First-principles data

Crystal; Space group; System; Method; Result
MnSbSe2I; C2/m; Sn_Sb, 25% Sn; HSE06; "computed largest eigenvalue gap in the neighborhood of the Fermi level 1.486 eV; computed electronic gap between occupied and empty levels 0.000 eV; cell spin magnetic moment 19 μB; highest spin magnetic moment among all atomic sites 4.479 μB"
Hf2Zr2CN3; Imm2; V_Hf[0] (next to 2 C and 4 N), 32-atom cell; PBEsol; "average outward relaxation of the first-neighbor shell around the defect 0.092 angstrom; displacement d_max of the most displaced host atom 0.134 angstrom"
LaNiC2 (lanthanum nickel dicarbide); Amm2; (010) surface plane, 9.1 Å film; r2SCAN; near-Fermi-level density of states (DOS, window half-width ≈ 0.2 eV) 0.456 states/eV per atom
RuCuAl4; R-3m; -; PBEsol; near-Fermi-level density of states (DOS, window half-width ≈ 0.4 eV) 0.387 states/eV per atom